Relaxed structures from a DFT study of these cases:
- tris(acetylacetonato)ruthenium adsorbed on bare Cu(111)
- the reaction Ru(acac)3 → Ru(acac)2* + acac* (Ru(acac)3 = tris(acetylacetonato)ruthenium) on bare Cu(111)
- the reaction Ru(acac)3 → C15H20O6Ru* + H* (by C-H scission; Ru(acac)3 = tris(acetylacetonato)ruthenium) on bare Cu(111)

They can include metastable forms and reference structures, such as a clean host or a free molecule. Learned potentials proposed many of the starting structures, and made any amorphous part.

A slab (C15Cu108H21O6Ru), relaxed in r2SCAN+rVV10 with the first 54 atoms held:
151
Lattice="13.0813 0 0 -6.5407 11.3288 0 0 0 30" pbc="T T F"
Cu 2.907 0 6
Cu 7.267 0 6
Cu 11.628 0 6
Cu 0.727 1.259 6
Cu 5.087 1.259 6
Cu 9.448 1.259 6
Cu -1.454 2.518 6
Cu 2.907 2.518 6
Cu 7.267 2.518 6
Cu 0.727 3.776 6
Cu 5.087 3.776 6
Cu 9.448 3.776 6
Cu -1.454 5.035 6
Cu 2.907 5.035 6
Cu 7.267 5.035 6
Cu -3.634 6.294 6
Cu 0.727 6.294 6
Cu 5.087 6.294 6
Cu -1.454 7.552 6
Cu 2.907 7.552 6
Cu 7.267 7.552 6
Cu -3.634 8.811 6
Cu 0.727 8.811 6
Cu 5.087 8.811 6
Cu -5.814 10.07 6
Cu -1.454 10.07 6
Cu 2.907 10.07 6
Cu 1.454 0 8.056
Cu 5.814 0 8.056
Cu 10.174 0 8.056
Cu -0.727 1.259 8.056
Cu 3.634 1.259 8.056
Cu 7.994 1.259 8.056
Cu 1.454 2.518 8.056
Cu 5.814 2.518 8.056
Cu 10.174 2.518 8.056
Cu -0.727 3.776 8.056
Cu 3.634 3.776 8.056
Cu 7.994 3.776 8.056
Cu -2.907 5.035 8.056
Cu 1.454 5.035 8.056
Cu 5.814 5.035 8.056
Cu -0.727 6.294 8.056
Cu 3.634 6.294 8.056
Cu 7.994 6.294 8.056
Cu -2.907 7.552 8.056
Cu 1.454 7.552 8.056
Cu 5.814 7.552 8.056
Cu -5.087 8.811 8.056
Cu -0.727 8.811 8.056
Cu 3.634 8.811 8.056
Cu -2.907 10.07 8.056
Cu 1.454 10.07 8.056
Cu 5.814 10.07 8.056
Cu 0.002 0 10.091
Cu 4.355 0.001 10.087
Cu 2.178 1.262 10.097
Cu 6.535 1.261 10.073
Cu 10.907 1.263 10.099
Cu 0 2.514 10.091
Cu 4.361 2.52 10.092
Cu 8.728 2.532 10.109
Cu 2.181 3.77 10.089
Cu 6.54 3.785 10.094
Cu 10.896 3.769 10.089
Cu 0.015 5.039 10.104
Cu 4.367 5.038 10.085
Cu 8.725 5.025 10.114
Cu -2.175 6.303 10.113
Cu 2.176 6.297 10.103
Cu 6.551 6.292 10.093
Cu 4.355 7.555 10.105
Cu 8.718 7.554 10.089
Cu -2.175 8.788 10.126
Cu 2.181 8.815 10.122
Cu 6.541 8.821 10.08
Cu -4.359 10.075 10.089
Cu 0 10.059 10.098
Cu 4.343 10.072 10.123
Cu 2.184 11.316 10.109
Cu -0.009 7.539 10.154
Cu 2.901 0.001 12.135
Cu 7.237 0.038 12.091
Cu 11.652 0.013 12.129
Cu 0.737 1.246 12.143
Cu 5.076 1.263 12.131
Cu 9.458 1.28 12.096
Cu -1.428 2.507 12.148
Cu 2.911 2.498 12.141
Cu 7.255 2.516 12.092
Cu 0.74 3.732 12.138
Cu 5.089 3.762 12.137
Cu -1.425 4.997 12.091
Cu 2.945 4.976 12.097
Cu 5.101 6.277 12.129
Cu 9.397 6.298 12.125
Cu 2.97 7.535 12.122
Cu 7.25 7.564 12.109
Cu -3.674 8.833 12.119
Cu 5.116 8.81 12.123
Cu 0.688 8.862 12.125
Cu -1.481 10.09 12.114
Cu 7.262 10.075 12.136
Cu 9.473 3.793 12.214
Cu 7.245 5.027 12.154
Cu 0.729 6.202 12.172
Cu 2.932 10.101 12.213
Cu -1.507 7.55 12.252
O 1.506 7.374 13.67
O 2.475 9.936 14.148
Ru -2.573 5.329 14.275
O -1.558 7.164 14.301
O 9.524 3.581 14.533
H 0.018 9.327 14.624
H -1.687 9.762 14.7
H 8.347 1.409 14.755
H 2.356 5.069 14.812
H 6.702 7.709 14.791
C 1.953 7.145 14.87
C 8.335 3.536 15.013
O 9.025 6.476 14.953
H 6.755 2.084 15.186
H 0.695 5.464 15.211
C -0.888 9.232 15.233
C 3 9.387 15.16
C 7.513 4.648 15.256
C 7.878 6.001 15.259
H 4.925 10.24 15.254
C 7.831 2.165 15.351
C 1.73 5.765 15.391
C -1.27 7.796 15.383
H 6.505 4.426 15.58
C 6.875 7.046 15.648
C 2.674 8.083 15.598
H 5.924 6.61 15.948
C 4.04 10.176 15.9
H 3.695 11.2 16.052
O -2.063 5.014 16.208
H -0.715 9.71 16.195
H 8.031 1.963 16.408
H 1.974 5.672 16.448
H 7.279 7.661 16.455
H 3.073 7.76 16.551
C -1.274 7.221 16.657
H 4.327 9.726 16.849
C -1.595 5.902 16.994
H -0.954 7.861 17.468
H -0.626 4.632 18.396
C -1.378 5.425 18.402
H -2.301 4.987 18.785
H -1.048 6.225 19.061

A slab (C15Cu108H21O6Ru), relaxed in r2SCAN+rVV10 with the first 54 atoms held:
151
Lattice="13.0813 0 0 -6.5407 11.3288 0 0 0 30" pbc="T T F"
Cu 2.907 0 6
Cu 7.267 0 6
Cu 11.628 0 6
Cu 0.727 1.259 6
Cu 5.087 1.259 6
Cu 9.448 1.259 6
Cu -1.454 2.518 6
Cu 2.907 2.518 6
Cu 7.267 2.518 6
Cu 0.727 3.776 6
Cu 5.087 3.776 6
Cu 9.448 3.776 6
Cu -1.454 5.035 6
Cu 2.907 5.035 6
Cu 7.267 5.035 6
Cu -3.634 6.294 6
Cu 0.727 6.294 6
Cu 5.087 6.294 6
Cu -1.454 7.552 6
Cu 2.907 7.552 6
Cu 7.267 7.552 6
Cu -3.634 8.811 6
Cu 0.727 8.811 6
Cu 5.087 8.811 6
Cu -5.814 10.07 6
Cu -1.454 10.07 6
Cu 2.907 10.07 6
Cu 1.454 0 8.056
Cu 5.814 0 8.056
Cu 10.174 0 8.056
Cu -0.727 1.259 8.056
Cu 3.634 1.259 8.056
Cu 7.994 1.259 8.056
Cu 1.454 2.518 8.056
Cu 5.814 2.518 8.056
Cu 10.174 2.518 8.056
Cu -0.727 3.776 8.056
Cu 3.634 3.776 8.056
Cu 7.994 3.776 8.056
Cu -2.907 5.035 8.056
Cu 1.454 5.035 8.056
Cu 5.814 5.035 8.056
Cu -0.727 6.294 8.056
Cu 3.634 6.294 8.056
Cu 7.994 6.294 8.056
Cu -2.907 7.552 8.056
Cu 1.454 7.552 8.056
Cu 5.814 7.552 8.056
Cu -5.087 8.811 8.056
Cu -0.727 8.811 8.056
Cu 3.634 8.811 8.056
Cu -2.907 10.07 8.056
Cu 1.454 10.07 8.056
Cu 5.814 10.07 8.056
Cu -0.003 0.018 10.121
Cu 4.362 0.007 10.087
Cu 8.731 0.009 10.11
Cu 10.905 1.248 10.104
Cu 2.152 1.261 10.128
Cu 6.535 1.264 10.078
Cu -0.005 2.499 10.145
Cu 4.351 2.517 10.095
Cu 8.714 2.522 10.078
Cu -2.176 3.771 10.082
Cu 2.179 3.769 10.089
Cu 6.533 3.781 10.088
Cu 0.002 5.026 10.079
Cu 4.362 5.032 10.09
Cu 8.726 5.014 10.105
Cu -2.173 6.293 10.075
Cu 2.191 6.3 10.114
Cu 6.551 6.316 10.118
Cu 4.353 7.543 10.083
Cu -4.358 7.561 10.112
Cu 0.015 7.563 10.112
Cu -2.191 8.81 10.115
Cu 2.171 8.803 10.136
Cu 6.548 8.812 10.103
Cu 0.011 10.05 10.107
Cu -4.348 10.07 10.105
Cu 4.362 10.076 10.087
Cu 2.938 0.024 12.125
Cu 7.244 0.027 12.078
Cu 5.08 1.272 12.127
Cu 2.917 2.537 12.138
Cu 7.234 2.527 12.112
Cu 0.741 3.788 12.115
Cu 5.082 3.774 12.142
Cu -1.427 5.044 12.11
Cu 2.911 5.027 12.127
Cu 7.273 5.014 12.127
Cu -3.6 6.239 12.078
Cu 0.736 6.28 12.104
Cu 5.085 6.252 12.115
Cu -1.442 7.53 12.107
Cu 5.074 8.772 12.066
Cu -5.787 10.099 12.07
Cu -1.447 10.092 12.114
Cu 2.875 10.066 12.131
Cu 5.054 11.308 12.13
Cu 9.413 1.284 12.152
Cu 11.61 2.539 12.158
Cu 9.443 3.771 12.188
Cu 7.268 7.528 12.17
Cu 2.929 7.557 12.209
Cu -3.56 8.821 12.193
Cu 0.747 1.248 12.341
Cu 0.693 8.807 12.273
H 10.164 2.508 13.115
O -4.737 8.38 13.791
O 5.204 10.812 14.062
C 0.345 1.108 14.336
H -0.325 1.981 14.377
O 5.732 8.01 14.393
Ru 3.974 9.154 14.364
H -2.506 7.205 14.659
O 2.501 10.501 14.676
O 2.772 7.586 14.785
C 0.758 8.871 14.764
C 6.124 11.286 14.841
H 7.265 0.92 14.871
H -0.218 6.386 14.944
C 1.509 7.678 14.913
C 8.535 7.728 14.893
C 1.285 10.184 14.866
H 1.215 1.331 14.953
H 1.353 5.547 14.96
H -0.304 8.778 14.962
H -0.654 11.122 14.977
H 4.652 5.667 15.196
C 0.805 6.418 15.321
C 6.143 7.161 15.253
C 0.377 11.301 15.286
C -3.143 7.699 15.406
H -2.78 8.726 15.5
C 7.518 7.052 15.551
C 5.173 6.264 15.953
C 6.316 10.775 16.133
O 4.416 9.317 16.345
H 6.944 0.05 16.379
H 0.769 6.372 16.415
H 7.798 6.408 16.374
H -3.054 7.183 16.361
H 4.409 6.849 16.465
H 5.677 5.599 16.65
H -5.952 11.197 16.708
C 5.462 9.899 16.806
C 5.736 9.578 18.249
H 5.959 8.511 18.337
H 6.569 10.151 18.649
H 4.841 9.77 18.843

A slab (C15Cu108H21O6Ru, net moment 0.9 μB), relaxed in r2SCAN+rVV10 with the first 54 atoms held:
151
Lattice="13.0813 0 0 -6.5407 11.3288 0 0 0 30" pbc="T T F"
Cu 2.907 0 6
Cu 7.267 0 6
Cu 11.628 0 6
Cu 0.727 1.259 6
Cu 5.087 1.259 6
Cu 9.448 1.259 6
Cu -1.454 2.518 6
Cu 2.907 2.518 6
Cu 7.267 2.518 6
Cu 0.727 3.776 6
Cu 5.087 3.776 6
Cu 9.448 3.776 6
Cu -1.454 5.035 6
Cu 2.907 5.035 6
Cu 7.267 5.035 6
Cu -3.634 6.294 6
Cu 0.727 6.294 6
Cu 5.087 6.294 6
Cu -1.454 7.552 6
Cu 2.907 7.552 6
Cu 7.267 7.552 6
Cu -3.634 8.811 6
Cu 0.727 8.811 6
Cu 5.087 8.811 6
Cu -5.814 10.07 6
Cu -1.454 10.07 6
Cu 2.907 10.07 6
Cu 1.454 0 8.056
Cu 5.814 0 8.056
Cu 10.174 0 8.056
Cu -0.727 1.259 8.056
Cu 3.634 1.259 8.056
Cu 7.994 1.259 8.056
Cu 1.454 2.518 8.056
Cu 5.814 2.518 8.056
Cu 10.174 2.518 8.056
Cu -0.727 3.776 8.056
Cu 3.634 3.776 8.056
Cu 7.994 3.776 8.056
Cu -2.907 5.035 8.056
Cu 1.454 5.035 8.056
Cu 5.814 5.035 8.056
Cu -0.727 6.294 8.056
Cu 3.634 6.294 8.056
Cu 7.994 6.294 8.056
Cu -2.907 7.552 8.056
Cu 1.454 7.552 8.056
Cu 5.814 7.552 8.056
Cu -5.087 8.811 8.056
Cu -0.727 8.811 8.056
Cu 3.634 8.811 8.056
Cu -2.907 10.07 8.056
Cu 1.454 10.07 8.056
Cu 5.814 10.07 8.056
Cu 4.337 0.006 10.1
Cu 13.076 0.005 10.091
Cu 2.175 1.269 10.083
Cu 6.544 1.253 10.083
Cu 10.902 1.266 10.1
Cu -0.006 2.509 10.129
Cu 4.364 2.519 10.087
Cu 8.732 2.533 10.122
Cu 2.182 3.778 10.087
Cu 6.543 3.773 10.092
Cu -0.011 5.031 10.1
Cu 4.366 5.035 10.093
Cu 8.732 5.018 10.124
Cu -2.173 6.286 10.137
Cu 2.183 6.291 10.087
Cu 6.541 6.295 10.085
Cu 4.364 7.549 10.088
Cu 8.714 7.548 10.087
Cu -0.016 7.554 10.126
Cu -2.183 8.8 10.105
Cu 2.176 8.801 10.096
Cu 6.547 8.828 10.115
Cu -4.363 10.071 10.081
Cu 0.002 10.062 10.093
Cu 4.355 10.063 10.088
Cu 2.178 11.318 10.079
Cu 10.899 3.767 10.182
Cu 9.403 1.213 12.088
Cu 5.083 1.268 12.118
Cu 2.932 2.536 12.118
Cu 7.231 2.505 12.118
Cu 0.784 3.787 12.1
Cu 5.085 3.781 12.134
Cu 2.928 5.044 12.132
Cu 7.233 5.045 12.114
Cu 0.774 6.315 12.106
Cu 5.084 6.295 12.133
Cu 9.417 6.312 12.12
Cu 2.924 7.554 12.126
Cu 7.252 7.553 12.129
Cu -3.65 8.801 12.102
Cu 5.084 8.797 12.136
Cu -1.461 10.094 12.083
Cu 2.898 10.055 12.135
Cu 0.718 11.327 12.121
Cu 5.059 11.271 12.105
Cu 2.903 0.005 12.161
Cu 0.756 1.239 12.168
Cu 11.647 2.413 12.188
Cu -1.415 5.095 12.165
Cu -1.462 7.584 12.217
Cu 0.741 8.82 12.155
Cu 7.264 10.06 12.183
Cu 9.39 3.779 12.271
H -5.074 11.309 13.12
O -1.139 4.559 14.108
C -1.183 2.208 14.258
C -1.853 3.44 14.283
H -2.066 10.119 14.317
H -0.123 2.237 14.489
H 9.252 2.611 14.545
C 9.794 3.549 14.46
H 11.357 1.33 14.593
O -1.489 7.666 14.621
H 7.219 5.493 14.913
H 3.159 6.428 14.895
H -0.515 10.771 14.935
H 7.222 3.718 14.953
C -0.671 8.61 14.952
C -1.256 9.979 15.045
C 9.169 4.653 15.085
C 0.678 8.41 15.266
H 1.302 9.293 15.322
C 7.695 4.613 15.356
O 9.758 5.709 15.502
C 1.289 7.179 15.553
H 3.259 8.058 15.578
Ru -1.327 5.916 15.655
C 2.776 7.088 15.682
O 0.66 6.082 15.754
H -1.718 10.055 16.036
H 7.532 4.669 16.436
H 3.039 6.633 16.639
O -1.203 4.281 16.776
O -1.534 7.157 17.195
C -1.119 4.318 18.052
H 0.004 2.534 18.322
H 11.347 2.308 18.389
C -1.42 6.779 18.41
C -0.924 2.975 18.691
C -1.204 5.466 18.846
H -0.799 8.653 19.203
H -2.529 8.361 19.302
C -1.55 7.889 19.412
H -0.889 3.035 19.776
H -1.126 5.32 19.914
H -1.433 7.537 20.434

A slab (C15Cu108H21O6Ru), relaxed in r2SCAN+rVV10 with the first 54 atoms held:
151
Lattice="13.0813 0 0 -6.5407 11.3288 0 0 0 30" pbc="T T F"
Cu 2.907 0 6
Cu 7.267 0 6
Cu 11.628 0 6
Cu 0.727 1.259 6
Cu 5.087 1.259 6
Cu 9.448 1.259 6
Cu -1.454 2.518 6
Cu 2.907 2.518 6
Cu 7.267 2.518 6
Cu 0.727 3.776 6
Cu 5.087 3.776 6
Cu 9.448 3.776 6
Cu -1.454 5.035 6
Cu 2.907 5.035 6
Cu 7.267 5.035 6
Cu -3.634 6.294 6
Cu 0.727 6.294 6
Cu 5.087 6.294 6
Cu -1.454 7.552 6
Cu 2.907 7.552 6
Cu 7.267 7.552 6
Cu -3.634 8.811 6
Cu 0.727 8.811 6
Cu 5.087 8.811 6
Cu -5.814 10.07 6
Cu -1.454 10.07 6
Cu 2.907 10.07 6
Cu 1.454 0 8.056
Cu 5.814 0 8.056
Cu 10.174 0 8.056
Cu -0.727 1.259 8.056
Cu 3.634 1.259 8.056
Cu 7.994 1.259 8.056
Cu 1.454 2.518 8.056
Cu 5.814 2.518 8.056
Cu 10.174 2.518 8.056
Cu -0.727 3.776 8.056
Cu 3.634 3.776 8.056
Cu 7.994 3.776 8.056
Cu -2.907 5.035 8.056
Cu 1.454 5.035 8.056
Cu 5.814 5.035 8.056
Cu -0.727 6.294 8.056
Cu 3.634 6.294 8.056
Cu 7.994 6.294 8.056
Cu -2.907 7.552 8.056
Cu 1.454 7.552 8.056
Cu 5.814 7.552 8.056
Cu -5.087 8.811 8.056
Cu -0.727 8.811 8.056
Cu 3.634 8.811 8.056
Cu -2.907 10.07 8.056
Cu 1.454 10.07 8.056
Cu 5.814 10.07 8.056
Cu 4.365 0.005 10.084
Cu 13.06 -0.001 10.121
Cu 10.907 1.235 10.134
Cu 2.18 1.26 10.085
Cu 6.534 1.267 10.08
Cu -0.005 2.518 10.085
Cu 4.357 2.522 10.093
Cu 8.718 2.515 10.09
Cu 2.179 3.776 10.088
Cu 6.535 3.778 10.09
Cu 10.895 3.769 10.087
Cu -0.002 5.031 10.078
Cu 4.361 5.032 10.087
Cu 8.715 5.028 10.086
Cu -2.173 6.29 10.075
Cu 2.196 6.307 10.117
Cu 6.552 6.31 10.12
Cu -4.356 7.559 10.116
Cu 0.012 7.565 10.106
Cu 4.354 7.551 10.101
Cu -2.196 8.811 10.117
Cu 2.17 8.802 10.142
Cu 6.545 8.805 10.11
Cu -4.353 10.063 10.108
Cu 0.01 10.053 10.108
Cu 4.368 10.078 10.124
Cu 2.182 11.323 10.091
Cu 2.919 0.033 12.119
Cu 7.244 0.028 12.075
Cu 0.739 1.28 12.107
Cu 5.081 1.273 12.127
Cu 9.427 1.279 12.123
Cu -1.456 2.526 12.118
Cu 2.907 2.527 12.138
Cu 7.259 2.523 12.128
Cu 0.731 3.776 12.116
Cu 5.085 3.767 12.14
Cu 9.448 3.761 12.14
Cu -1.445 5.016 12.124
Cu 2.912 5.019 12.121
Cu 7.273 5.009 12.134
Cu 5.088 6.249 12.11
Cu 9.476 6.23 12.081
Cu 0.724 6.269 12.087
Cu -1.456 7.52 12.101
Cu 5.083 8.789 12.118
Cu -5.806 10.115 12.091
Cu -1.465 10.094 12.111
Cu 2.887 10.079 12.127
Cu 7.263 7.524 12.166
Cu 2.929 7.556 12.224
Cu -3.576 8.819 12.205
Cu 0.672 8.809 12.253
Cu 5.079 11.326 12.297
O -4.788 8.374 13.798
Ru 3.856 9.207 14.386
O 5.056 10.895 14.371
O 5.649 8.154 14.506
H 0.651 1.119 14.586
H -2.615 7.056 14.633
O 2.686 7.561 14.603
H -0.797 2.112 14.667
C 0.652 8.817 14.719
O 2.334 10.513 14.663
H 1.303 5.499 14.826
C 1.428 7.635 14.801
C 1.131 10.148 14.843
H 7.037 0.861 14.901
H -0.278 6.316 14.911
C 8.462 7.702 14.894
H -0.403 8.687 14.931
H -0.841 11.014 14.957
H 4.625 5.682 15.077
C -0.215 1.364 15.217
C 0.765 6.359 15.227
C 6.048 7.224 15.279
C 0.179 11.219 15.285
C 12.039 0.14 15.434
C -3.212 7.59 15.386
H -2.787 8.595 15.47
C 7.424 7.066 15.558
C 5.072 6.269 15.889
H 0.137 1.796 16.152
H 0.796 6.305 16.322
H -3.141 7.074 16.342
H 7.691 6.386 16.355
H 4.255 6.8 16.375
O 3.853 9.133 16.423
H 0.19 11.264 16.38
H 5.562 5.591 16.585
C 5.259 11.036 16.738
C 4.486 9.95 17.164
H 12.257 0.296 17.522
C 4.386 9.684 18.643
H 3.64 8.916 18.833
H 5.352 9.342 19.023
H 4.125 10.594 19.185
